Calculated properties

We ran PBEsol on r²SCAN geometries on vacancy-mediated zinc diffusion in NbC (niobium(IV) carbide) [Fm-3m] (on C's site, paired with a vacancy of C) (remark: not checked against measurements; the ideal crystal is unstable in this method; activation energies built on it missed their lab check) and found that its 3D migration barrier is 2.68 eV and its maximum saddle-point energy of the dopant-moving jumps, with the lowest dopant–vacancy pair as zero is 2.68 eV. When the fifth transition state in the aqueous cleavage of the Si-O bond of SiF3-OSi(OH)3 (a cluster model of SiO2) by F⁻ (4 further explicit waters, etchant at 1 mol/L, associative path; at this point: Si-O breaks) is calculated with ωB97M-V/SMD//B3LYP-D4, the WBI(Si–O_leaving) is 0.12, the intrinsic atomic orbital partial charge on the central silicon atom is 2.01 e and the leaving-oxygen IAO charge is -0.90 e. We ran r²SCAN ΔSCF on an added N atom (bonded to 3 Ti at 2.08 to 2.26 Å and 2 Hf at 2.09 to 2.25 Å; 1.5 Å outside the electrode's outer plane that the polarization points towards) at N on O's site (1.5 Å outside the electrode's outer plane that the polarization points towards) in a stack of orthorhombic Hf0.5Zr0.5O2 sandwiched between two TiN(111) electrodes with 5.6 extra O/nm² (remark: atoms' shifts narrowly missed their lab check; one small model of the interface; the oxide has a head-to-head domain wall) and found that its Fermi-level-referenced N 1s binding energy (calibrated with one measured line) is 397.24 eV and its N 1s core-electron binding energy (CEBE) minus its mean inside the electrode without the defect is 0.27 eV. We ran TASK on an O vacancy with added NH near the interface of amorphous HfO2 on amorphous InGa3Zn2O8 (0.2 Å into the amorphous HfO2 from interface 1) (remark: one site in one model; one charge is only metastable; the glass itself may hold the carrier; the passivant doesn't stay bonded at the defect; includes a wider rearrangement of the stack; the same calculation in HSE06 missed its lab check) and found that its (+6/+5) charge transition level above the a-InGa3Zn2O8 VBM is 0.22 eV. We ran rev-vdW-DF2 on a 4-atom Sb cluster on α-cristobalite SiO2(101) with 2.4 OSiMe3 and 2.4 OH per nm² (lowest form found, unreacted with the surface) (remark: the same calculation in r2SCAN+rVV10 missed its lab check; may include a change of the surface itself; includes a change of depth between the clusters) and found that its binding energy relative to separate adsorbed clusters of 2 and 2 atoms (positive if bound) is 2.87 eV. When the reaction RhCp(CO)2(g) + 29/6 O3(g) → Rh(s) + 7 CO2(g) + 5/2 H2O(g) is calculated with CCSD(T) with measured sublimation enthalpies, the enthalpy change of the reaction at 298 K is -40.49 eV. We ran LAK on r²SCAN geometries on an O atom (bonded to 2 In and 1 Ga; 3.02 Å from the defect) at an O vacancy holding one H (charge +1; as H on metal; the missing O was bonded to 2 In, 1 Ga and 1 Zn; nearest metals Ga at 1.9 Å, Zn at 2.1 Å, In at 2.3 Å, In at 2.7 Å and In at 3.2 Å) in amorphous In-Ga-Zn oxide (In:Ga:Zn = 3:2:1) (remark: such values missed their lab check; a learned potential made the glass) and found that its ¹⁷O quadrupole coupling constant (C_Q) is 2.76 MHz. When substitutional Pd at a lattice site 2.3 Å below the stepped Mo(321) surface is calculated with r²SCAN+rVV10 on rescaled rev-vdW-DF2 geometries (remark: the same calculation in rev-vdW-DF2 missed its lab check on pure metals), the formation energy of substitutional Pd on the Mo site (referenced to the elemental solids) is 1.28 eV and the segregation energy E_seg with respect to the same type of site at a depth of 4.0 Å (negative if this site is favoured) is 0.37 eV. When an O atom (bonded to 1 Ga and 2 Zn; 3.47 Å from the defect) at interstitial H (charge -1; as H on metal; nearest metals In at 1.9 Å, In at 2.0 Å, In at 3.0 Å, Zn at 3.5 Å and Zn at 3.6 Å) in amorphous oxide with a metal composition of In:Ga:Zn = 2:1:3 is calculated with r2SCAN (remark: such values missed their lab check; a learned potential made the glass; usually not the lowest form at this charge; includes a lasting rearrangement of the glass), the ¹⁷O quadrupole coupling constant (C_Q) is 4.35 MHz and the asymmetry ηQ of the quadrupole coupling tensor is 0.32. We ran HSE06 on a vacant Ge site near the boundary between GeO2 and a Ge(001) substrate (2.1 Å into the Ge from interface 1, at a site bonded to 4 Ge) (remark: one site in one model; a metastable level; includes a wider rearrangement of the stack; its rebonding leaves an atom further out short of a bond; not converged with the cell's size; this method missed its lab check; includes rebonding) and found that its vertical trap level ET − EV(Ge) for charge -4 → -3 is 0.39 eV, its reorganization energy in the final charge state, q = -4 → -3 is 0.26 eV and its configuration-coordinate difference ΔQ between the -3 and -4 charge states is 15.9 amu^½ Å. When the SiH3 adsorbate on the silicon-terminated (110) face of Mo3Si already covered by 8.9 additional silicon atoms per square nanometer (1.35 nm² cell) is calculated with r²SCAN+rVV10//rev-vdW-DF2 (remark: the same calculation in rev-vdW-DF2 missed its lab check on clean surfaces), the ΔE_form (ref. SiH4(g) and H2(g)) is -0.87 eV and the weakening of adsorption relative to the clean surface (positive if weaker) is 0.45 eV. We ran r²SCAN+rVV10 on initially bare (110)-oriented rutile GeO2 after a surface uptake of 5.6 × 10¹⁴ HF/cm² (1.07 nm² cell) (remark: sensitive to the slab's thickness) and found that its Q_Bader (mean, before modification) of surface O that ends up bonded to 1 added H is -1.23 e, its final-state mean Bader charge of surface oxygen bonded to 1 added H is -1.25 e, its avg. O-Ge back bond length, surface before modification, intact bonds, surface O with 1 added H is 1.787 angstrom and its mean O–Ge back-bond length after modification, intact back bonds of surface O bonded to 1 added H is 1.921 angstrom. We ran r2SCAN on an O atom (bonded to 1 In, 1 Ga and 1 Zn at 1.80 to 2.10 Å) in amorphous oxide with a metal composition of In:Ga:Zn = 2:1:2 (defect-free, quenched sample 6) (remark: such values missed their lab check; a learned potential made the glass) and found that its ¹⁷O quadrupole coupling constant (C_Q) is 4.67 MHz and its asymmetry ηQ of the quadrupole coupling tensor is 0.57. We ran LAK on r²SCAN geometries on a Zn atom (bonded to 4 O; 3.05 Å from the defect) at an O vacancy with one H 2.9 Å away (charge -1; as H on metal; the missing O was bonded to 3 Ga; the metals nearest to the vacant site are Ga at 1.6 Å, Ga at 1.6 Å, Ga at 2.1 Å, Ga at 3.4 Å and Ga at 3.4 Å) in amorphous gallium-zinc oxide (5:1 Ga:Zn) (remark: such values missed their lab check; a learned potential made the glass; metals trap two of the electrons) and found that its ⁶⁷Zn quadrupole coupling constant (C_Q) is 17.0 MHz. When Pd on Si's site in HfSiO4 [I41/amd] is calculated with HSE06, the nearest-neighbor Pd-O distance (charge state -2) is 1.88 angstrom, the Δr(Pd) from the lattice site, q = -2 is 0.68 angstrom, the nearest-neighbor Pd-O distance (charge state -3) is 1.95 angstrom, the Δr(Pd) from the lattice site, q = -3 is 0.85 angstrom, the nearest-neighbor Pd-O distance (charge state -4) is 1.98 angstrom and the Δr(Pd) from the lattice site, q = -4 is 0.86 angstrom. We ran HSE06 on the (V_O–V_O) defect complex in theta-aluminium oxide (charge +1, spin 1/2, on the O site with 3 Al at a mean 1.83 Å and the O site with 3 Al at a mean 1.79 Å, about C1 symmetry, nucleus: Al with 5 O at 1.84 to 1.98 Å, 3.32 Å from the atom with the most spin) (remark: this charge is never the stable one; the isotropic part lacks core polarization) and found that its smallest-magnitude principal value of the ²⁷Al hyperfine tensor is 69.2 MHz, its aluminum-27 A-tensor principal value ranked second by magnitude is 69.4 MHz and its principal ²⁷Al hyperfine coupling of largest magnitude is 92.0 MHz.